Relaxed structures from a DFT study of Si on Al's site next to Si on Al's site in AlN (P63mc)

They can include metastable forms, forms that only their symmetry keeps from distorting, and reference structures, such as a clean host or a free molecule. Many lattices were held, and may come from another functional. Learned potentials proposed many of the starting structures, and made any amorphous part.

A supercell with the defect (34 Al, 36 N and 2 Si atoms), relaxed in r2SCAN:
72
Lattice="-7.7678 -2.6908 -4.9789 7.7678 2.6908 -4.9789 4.6607 -8.0725 4.9789" pbc="T T T"
N 1.649 -0.94 -8.056
N -1.516 -0.85 -7.985
Al 0.012 -1.804 -7.434
N 2.993 -1.872 -5.723
N -1.56 -4.49 -5.554
N 4.636 -4.519 -5.571
N -3.115 -1.799 -5.555
N 4.567 0.855 -5.622
N 1.554 -4.53 -5.547
N -0.015 -1.792 -5.55
Al 1.562 -6.321 -4.964
Al 4.639 -6.316 -4.985
Al -3.116 -3.599 -4.998
Al 0.009 -3.596 -4.983
Al 3.096 -3.588 -5.001
Al -1.561 -0.885 -4.981
Al 1.57 -0.902 -5.025
Al 6.281 1.653 -4.926
Si 5.291 -0.534 -4.764
N -1.561 -6.298 -3.098
N 1.546 -6.27 -3.062
N 4.667 -6.283 -3.082
N 7.757 -6.267 -3.098
N -4.651 -6.184 -3.075
N -3.22 -3.655 -3.076
N -0.042 -3.592 -3.085
N 3.091 -3.586 -3.098
N 6.208 -3.579 -3.077
N -1.579 -0.929 -3.084
N 1.574 -0.884 -3.14
N 4.674 -0.891 -3.116
N 7.818 -0.907 -3.009
Al -3.104 -7.178 -2.482
Al -0.001 -7.172 -2.489
Al 6.22 -7.167 -2.491
Al 3.105 -7.145 -2.464
Si -4.676 -4.501 -2.45
Al -1.591 -4.515 -2.512
Al 1.521 -4.47 -2.475
Al 4.648 -4.483 -2.499
Al 7.768 -4.48 -2.489
Al -3.149 -1.813 -2.511
Al 0.022 -1.781 -2.53
Al 3.104 -1.792 -2.548
Al 6.25 -1.796 -2.463
Al 9.341 -1.8 -2.455
Al 4.686 0.931 -2.466
N 0.133 -1.718 -0.674
N -1.54 -9.849 -0.597
N -0.015 -7.156 -0.589
N 3.078 -7.154 -0.567
N 6.178 -7.172 -0.603
N 10.867 -4.561 -0.566
N -1.629 -4.546 -0.643
N 4.635 -4.483 -0.592
N 7.758 -4.504 -0.591
N 1.505 -4.441 -0.567
N 3.141 -1.786 -0.648
Al -0.005 -8.946 -0.01
Al -1.594 -6.3 -0.002
Al 4.634 -6.278 0.006
Al 7.734 -6.299 -0.005
Al 1.528 -6.239 0.011
Al 3.082 -3.563 -0.033
Al 6.205 -3.605 -0.011
Al 1.622 -0.874 -0.042
Al -0.087 -3.461 0.051
N 1.564 -6.273 1.914
N 4.643 -6.281 1.909
N 7.78 -6.28 1.898
Al 3.096 -7.212 2.516
Al 6.216 -7.178 2.478

A supercell with the defect (34 Al, 36 N and 2 Si atoms), relaxed in HSE06:
72
Lattice="-7.7678 -2.6908 -4.9789 7.7678 2.6908 -4.9789 4.6607 -8.0725 4.9789" pbc="T T T"
N 1.651 -0.942 -8.055
N -1.516 -0.85 -7.985
Al 0.011 -1.805 -7.436
N 2.995 -1.871 -5.725
N -1.56 -4.49 -5.554
N 4.636 -4.519 -5.57
N -3.115 -1.8 -5.555
N -0.016 -1.792 -5.551
N 4.568 0.853 -5.619
N 1.554 -4.53 -5.547
Al 1.562 -6.321 -4.964
Al 4.639 -6.316 -4.985
Al -3.116 -3.599 -4.998
Al 0.009 -3.596 -4.984
Al 3.096 -3.586 -5.003
Al -1.561 -0.885 -4.981
Al 1.57 -0.903 -5.027
Al 6.282 1.654 -4.926
Si 5.291 -0.534 -4.764
N -1.561 -6.298 -3.096
N 1.546 -6.269 -3.061
N 4.668 -6.283 -3.082
N 7.758 -6.268 -3.097
N -4.651 -6.182 -3.074
N -3.222 -3.657 -3.075
N -0.043 -3.592 -3.085
N 3.091 -3.585 -3.098
N 6.208 -3.58 -3.076
N -1.579 -0.93 -3.084
N 1.574 -0.884 -3.14
N 4.674 -0.891 -3.12
N 7.818 -0.908 -3.01
Al -3.104 -7.178 -2.482
Al -0.001 -7.172 -2.489
Al 6.221 -7.167 -2.491
Al 3.105 -7.145 -2.464
Si -4.676 -4.501 -2.452
Al -1.592 -4.514 -2.51
Al 1.521 -4.47 -2.475
Al 4.648 -4.483 -2.498
Al 7.769 -4.48 -2.489
Al -3.149 -1.815 -2.51
Al 0.022 -1.781 -2.53
Al 3.104 -1.792 -2.55
Al 6.25 -1.796 -2.463
Al 9.341 -1.8 -2.455
Al 4.686 0.93 -2.466
N 0.134 -1.718 -0.673
N -1.539 -9.849 -0.597
N -0.016 -7.156 -0.588
N 3.077 -7.154 -0.566
N 6.178 -7.172 -0.602
N 10.867 -4.56 -0.566
N -1.631 -4.544 -0.64
N 4.635 -4.483 -0.591
N 7.758 -4.505 -0.59
N 1.506 -4.441 -0.566
N 3.142 -1.786 -0.649
Al -0.005 -8.946 -0.01
Al -1.594 -6.299 -0.001
Al 4.634 -6.278 0.006
Al 7.734 -6.299 -0.004
Al 1.528 -6.239 0.011
Al 3.082 -3.563 -0.033
Al 6.205 -3.605 -0.011
Al 1.623 -0.874 -0.043
Al -0.085 -3.461 0.05
N 1.565 -6.273 1.914
N 4.643 -6.281 1.909
N 7.78 -6.28 1.899
Al 3.096 -7.212 2.516
Al 6.216 -7.178 2.477

A supercell with the defect (34 Al, 36 N and 2 Si atoms), relaxed in PBEsol:
72
Lattice="-7.7678 -2.6908 -4.9789 7.7678 2.6908 -4.9789 4.6607 -8.0725 4.9789" pbc="T T T"
N -1.515 -0.851 -7.986
N 1.652 -0.941 -8.049
Al 0.013 -1.804 -7.439
N 3.032 -1.85 -5.706
N -1.558 -4.489 -5.555
N 4.635 -4.521 -5.568
N -3.113 -1.8 -5.557
N -0.007 -1.791 -5.551
N 4.564 0.857 -5.626
N 1.561 -4.524 -5.546
Al 1.563 -6.319 -4.965
Al 4.637 -6.319 -4.985
Al -3.115 -3.598 -5
Al 0.012 -3.595 -4.986
Al 3.102 -3.582 -4.998
Al -1.558 -0.885 -4.986
Al 1.577 -0.9 -5.024
Al 6.272 1.652 -4.927
Si 5.266 -0.549 -4.769
N -1.561 -6.301 -3.101
N 1.546 -6.269 -3.062
N 4.668 -6.284 -3.082
N 7.756 -6.265 -3.102
N -4.65 -6.18 -3.069
N -3.216 -3.653 -3.079
N -0.042 -3.592 -3.087
N 3.089 -3.588 -3.094
N 6.207 -3.579 -3.077
N -1.578 -0.93 -3.087
N 1.572 -0.885 -3.138
N 4.662 -0.899 -3.111
N 7.818 -0.908 -3.012
Al -3.103 -7.178 -2.481
Al -0.001 -7.173 -2.492
Al 6.221 -7.166 -2.491
Al 3.105 -7.144 -2.463
Al -1.59 -4.516 -2.517
Al 1.52 -4.471 -2.474
Al 4.647 -4.483 -2.498
Al 7.768 -4.478 -2.491
Al -3.149 -1.812 -2.518
Al 0.019 -1.782 -2.53
Al 3.097 -1.796 -2.54
Al 6.247 -1.793 -2.467
Al 9.344 -1.799 -2.455
Al 4.687 0.925 -2.47
Si -4.667 -4.496 -2.447
N 0.126 -1.723 -0.67
N -1.541 -9.85 -0.596
N -0.015 -7.156 -0.591
N 3.077 -7.153 -0.566
N 6.177 -7.17 -0.601
N 10.865 -4.565 -0.565
N -1.629 -4.549 -0.647
N 4.633 -4.483 -0.591
N 7.759 -4.501 -0.592
N 1.502 -4.441 -0.564
N 3.138 -1.788 -0.642
Al -0.004 -8.946 -0.014
Al -1.593 -6.303 -0.003
Al 4.633 -6.277 0.008
Al 7.732 -6.295 -0.006
Al 1.528 -6.239 0.011
Al 3.08 -3.564 -0.028
Al 6.205 -3.604 -0.015
Al -0.091 -3.47 0.049
Al 1.619 -0.876 -0.037
N 1.566 -6.272 1.914
N 4.642 -6.281 1.912
N 7.781 -6.282 1.898
Al 3.096 -7.214 2.515
Al 6.215 -7.179 2.478

A supercell with the defect (34 Al, 36 N and 2 Si atoms), relaxed in RPBE:
72
Lattice="-7.7678 -2.6908 -4.9789 7.7678 2.6908 -4.9789 4.6607 -8.0725 4.9789" pbc="T T T"
N 1.652 -0.94 -8.049
N -1.515 -0.849 -7.985
Al 0.013 -1.804 -7.439
N 3.04 -1.846 -5.702
N -1.558 -4.488 -5.556
N 4.635 -4.522 -5.567
N -3.113 -1.8 -5.558
N -0.006 -1.791 -5.551
N 4.559 0.857 -5.628
N 1.561 -4.524 -5.546
Al 1.564 -6.319 -4.965
Al 4.636 -6.32 -4.985
Al -3.114 -3.598 -5
Al 0.012 -3.595 -4.987
Al 3.103 -3.581 -4.998
Al -1.557 -0.885 -4.986
Al 1.579 -0.899 -5.025
Al 6.272 1.647 -4.927
Si 5.264 -0.55 -4.772
N -1.561 -6.301 -3.101
N 1.546 -6.268 -3.062
N 4.668 -6.283 -3.082
N 7.756 -6.264 -3.102
N -4.649 -6.181 -3.068
N -3.215 -3.652 -3.079
N -0.042 -3.592 -3.087
N 3.089 -3.588 -3.094
N 6.206 -3.579 -3.077
N -1.578 -0.93 -3.087
N 1.572 -0.884 -3.139
N 4.66 -0.9 -3.113
N 7.819 -0.908 -3.011
Al -3.103 -7.178 -2.481
Al -0.001 -7.173 -2.491
Al 6.221 -7.165 -2.491
Al 3.105 -7.143 -2.464
Al -1.589 -4.516 -2.518
Al 1.519 -4.47 -2.473
Al 4.647 -4.483 -2.498
Al 7.769 -4.477 -2.491
Al -3.149 -1.811 -2.519
Al 0.019 -1.782 -2.531
Al 3.095 -1.796 -2.541
Al 6.246 -1.792 -2.468
Al 9.345 -1.8 -2.455
Al 4.688 0.925 -2.472
Si -4.666 -4.495 -2.445
N 0.129 -1.721 -0.671
N -1.541 -9.85 -0.595
N -0.014 -7.156 -0.591
N 3.076 -7.152 -0.565
N 6.176 -7.169 -0.601
N -1.632 -4.554 -0.648
N 10.864 -4.568 -0.564
N 4.632 -4.483 -0.59
N 7.759 -4.5 -0.592
N 1.499 -4.44 -0.563
N 3.139 -1.788 -0.643
Al -0.003 -8.947 -0.015
Al -1.593 -6.306 -0.002
Al 4.633 -6.276 0.008
Al 7.731 -6.293 -0.006
Al 1.527 -6.238 0.011
Al 3.079 -3.564 -0.029
Al 6.204 -3.604 -0.015
Al -0.096 -3.467 0.049
Al 1.62 -0.876 -0.036
N 1.566 -6.272 1.915
N 4.642 -6.281 1.912
N 7.781 -6.281 1.898
Al 3.096 -7.214 2.516
Al 6.216 -7.179 2.478
